HSE06 ΔSCF run on (100)-oriented orthorhombic Hf0.5Zr0.5O2 on amorphous SiO2, O atom (bonded to 2 Hf at 2.07 to 2.32 Å and 2 Zr at 2.10 to 2.28 Å; 2.5 Å from the defect's centre; 5.4 Å into the orthorhombic Hf0.5Zr0.5O2 from the interface) at an O vacancy (charge 0; 4.5 Å into the orthorhombic Hf0.5Zr0.5O2 from the interface) in a stack (remark: atoms' shifts narrowly missed their lab check; one small model of the interface; the alloy is an ordered stand-in) finished: chemical shift of the O 1s line relative to its mean in defect-free orthorhombic Hf0.5Zr0.5O2 = 0.18 eV
DD-r²SCAN run on argutite (GeO2), Ge vacancy, μ_tot(q = -1) = 1 μB, μ_tot(q = -2) = 2 μB, q = -1 in a metastable atomic configuration (remark: may be a broken-symmetry spin state) finished: (−/2−) thermodynamic transition level above the valence band edge = 2.02 eV, (−/2−) thermodynamic transition level below the conduction band edge = 2.98 eV
HISS run on SiO2 on Si(001) (model 2), Si dangling bond (backed by three Si, a model of the Pb1 centre) with added F near the interface, 1.1 Å into the Si from interface 2 (remark: one site in one model; the site was built around H, so may be tight; a lower structure may be missing; not checked against measurements) finished: binding energy Eb referenced to an isolated F atom, positive for a bound state, with the defect charge unchanged at 0 = 5.51 eV, energy gained on binding a free fluorine atom when the Fermi level lies at the valence band maximum of silicon = 5.36 eV, F detachment energy to a free atom (electron chemical potential at Si midgap, positive if bound) = 5.51 eV, BE relative to gas-phase atomic F (EC − EF = 0 in Si, positive = favorable binding) = 5.51 eV
GGA-PBEsol run on hydroxylated m-HfO2(-111) with 2.3 terminal and 2.3 bridging OH groups per nm², band of the antisymmetric Hf-O stretch of O bonded to two Hf (mixed with the bend of OH bonded to two Hf; one mode per cell) at the reacting site after the step O-H* + HfCp2Cl2 → O-Hf(C5H5)2Cl* + HCl, 1.3 nm² surface cell (remark: such values missed their lab check in r2SCAN+rVV10; the product may have lower forms) finished: harmonic vibrational frequency = 725 cm-1
r²SCAN+rVV10 run on 7-cation-layer α-Al2O3(0001) slab (corundum, R-3c) in vacuum, p(2×2), bare surfaces, 1 In_Al per 78 Å² cell in the first subsurface cation layer, hkl on a = 4.8, b = 4.8, c = 13.0 Å (remark: not checked against measurements; the k-mesh can miss a band edge) finished: ionization potential (IP) at the face nearest the dopants = 6.43 eV, far-side ionization potential (IP) = 6.55 eV, E_vac − E_CBM at the surface near the dopants = 1.37 eV, electron affinity χ on the far side of the film = 1.49 eV, calculated band gap (counting any surface states) = 5.06 eV
PBEsol on HSE06 geometries run on 4H-SiC (space group P63mc), Be on C's site, 4H polytype, charge +1, spin 3/2, on the quasi-cubic site of C, about C3v symmetry (remark: this charge is never the stable one) finished: total net spin on beryllium atoms = 0.88 electrons, total net spin on carbon atoms = 1.05 electrons, total net spin on silicon atoms = 1.07 electrons
LAK on r²SCAN geometries run on monoclinic β-Ga2O3 (C2/m) with 5.56% of the O atoms replaced by Se (3.2×10²¹ cm⁻³), neutral dopants repeated periodically, site with 3 Ga neighbors of which 1 tetrahedral, r2SCAN lattice constants of the undoped host, SOC neglected (remark: not checked against measurements) finished: change in CBM energy due to doping, with the host atom cores as reference = 0.291 eV, retained spectral weight at the conduction band minimum (CBM) = 92 %, Se contribution to the conduction band minimum = 2.8 %
r²SCAN+rVV10 run on SiO2(101) surface (α-cristobalite) bearing 4.9 OH/nm² as single silanols, reaction O-H* + Cu(hfac)2 → O-Cu(hfac)* + Hhfac (first ligand exchange), 1.63 nm² supercell (remark: crowded by its periodic images; the saddle may be that of another motion) finished: zero-point correction to Ea from the adsorbed state = 0.01 eV, ZPE contribution to the saddle-point energy relative to the separated reactants = 0.01 eV